Calculated properties

| Formula | Symmetry | System | Theory | Remark | Result |
|---|---|---|---|---|---|
| AgTiF6 | P-1 | +0.5% biaxial strain in the (001) plane | hybrid DFT (HSE06) | - | total magnetic moment per atom 0.1 μB/atom |
| Ag3ScAs2O8 | C2/m | +1% uniaxial strain along [010] | DFT (PBEsol) | - | strain-induced change in total energy 0.462 meV/atom; uniaxial stress (tension positive) 1.127 GPa |
| BiAsO4 | Pbcn | - | DFT (PBEsol) | doubtful | hole effective mass m_h* harmonically averaged over directions 0.786 m_0 |
| Pt2NiRu5 | I4/mmm | on the lattice of Co2NiRu5 | DFT (r2SCAN) | - | average DOS within approximately ±0.2 eV of the Fermi level 1.098 states/eV per atom |
| Mo3TiC2N2 | I4/mmm | - | DFT (r2SCAN) | - | E_f -0.4 eV/atom |
| MoGeO2 | C2/m | -3% biaxial strain in the (010) plane | DFT (r2SCAN) | - | average volume per atom 11 Å^3/atom |
| AlGaNP | P3m1 | - | DFT (PBEsol) | - | arithmetic mean of the Voigt and Reuss shear moduli 50.66 GPa; E_Hill 131.7 GPa; elastic stiffness c11 162.8 GPa; elastic stiffness c12 81.41 GPa; elastic stiffness c13 62.13 GPa; elastic stiffness c33 262.6 GPa |
| In9Zr2Hf | Fmmm | - | hybrid DFT (HSE06) | - | E_f -0.3 eV/atom |
| W2GeC | P63/mmc | on the lattice of Nb2GeC | hybrid DFT (HSE06) | - | calculated bandgap energy 0.0 eV |
| InLiRb2F6 | Fm-3m | - | hybrid DFT (HSE06) | - | calculated minimum direct band gap 7.848 eV |
| Sc2TiS4 | Cmmm | on the lattice of Sc2HfS4 | DFT (PBEsol) | - | nearest-neighbor distance averaged over all atoms 2.510 angstrom; Ti-site bond length averaged over the 6 nearest neighbours 2.499 angstrom |
| HfS2Br2 | P-1 | - | r²SCAN+D3(BJ) | - | average volume per atom 26 Å^3/atom |
| Ga2Ag3Ca | Cmmm | - | hybrid DFT (HSE06) | - | lowest zone-centre optic mode frequency (negative when imaginary) 50.00 1/cm |
| anatase HfO2 | I41/amd | at 6 GPa | DFT (PBEsol) | - | lowest zone-centre optic mode frequency (negative when imaginary) 115.2 1/cm |
| Ga2Cd2S5 | P-3m1 | - | BEEF-vdW | - | E_f -0.7 eV/atom |
| Hg3Mg2S4Se | R3m | - | DFT (PBEsol) | - | E_f -0.7 eV/atom |
| AlZn6Ta | P4/mmm | - | hybrid DFT (HSE06) | - | average volume per atom 15 Å^3/atom |
| Mg3Cd2S2Te3 | R3m | +1% biaxial strain in the (0001) plane | rSCAN | - | average volume per atom 30 Å^3/atom |
| SnAuAg4 | C2 | - | DFT (LDA) | - | average volume per atom 17 Å^3/atom |
| Hg2Cd3Te5 | R3m | - | Stillinger-Weber (force field) | - | average volume per atom 34 Å^3/atom |
| SrBaICl3 | R3m | - | SevenNet-l3i5 (machine-learned potential) | - | E_f -2.4 eV/atom |
| Zr2Hf3SSe9 | P3m1 | - | vdW-DF2 | - | E_f -1.4 eV/atom |
| AlZnNi3Ca | P2/m | - | AM05 | - | average volume per atom 15 Å^3/atom |
| Ga3Au4 | I4/mmm | on the lattice of Au4Al3 | DFT (r2SCAN) | - | average DOS within approximately ±0.2 eV of the Fermi level 0.218 states/eV per atom |
| MoHfTa2P4 | P3m1 | - | DFT (r2SCAN) | - | average DOS within approximately ±0.2 eV of the Fermi level 0.250 states/eV per atom |
| Pt2Mo-type Ni2Mo | - | -4.5% biaxial strain in the (001) plane | WC | - | average DOS within approximately ±0.2 eV of the Fermi level 0.644 states/eV per atom; average electron speed at the Fermi level 4.076 10⁵ m/s; strain-induced change in total energy 76.38 meV/atom; ⟨σ_∥⟩ (tension positive) -22.94 GPa |
| PdAg | P4/nmm | 2 + 2 superlattice | hybrid DFT (HSE06) | - | average DOS within approximately ±0.4 eV of the Fermi level 0.409 states/eV per atom |
| Mg2Be2Se3Te | R3m | - | DFT (r2SCAN) | - | average volume per atom 23 Å^3/atom |
| VW2Nb2Ta | Cmmm | - | GAM | - | average DOS within approximately ±0.2 eV of the Fermi level 1.137 states/eV per atom |
| Al2GaPN2 | P3m1 | - | DFT (LDA) | - | average DOS within approximately ±0.2 eV of the Fermi level 0.102 states/eV per atom |
| ZrLiSe2 | P-3m1 | - | rev-vdW-DF2 | - | calculated bandgap energy 0.0 eV |
| PbZnCu2Te4 | I-42m | - | DFT (PBEsol) | - | elastic stiffness c33 65.52 GPa; elastic stiffness c44 23.62 GPa; Poisson's ratio (Voigt–Reuss–Hill average) 0.344; longitudinal wave speed c_L in a polycrystal 3.351 km s⁻¹; v_t (polycrystal) 1.635 km s⁻¹; Debye temperature from elastic constants 178.6 K |